{"compound": "Ce2LiCuO2S2", "space_group": "P21/m", "method": "PBEsol", "formation energy from the elements [eV/atom]": -2.20}
{"compound": "LiB", "space_group": "P63/mmc", "method": "PBEsol", "formation energy from the elements [eV/atom]": -0.14}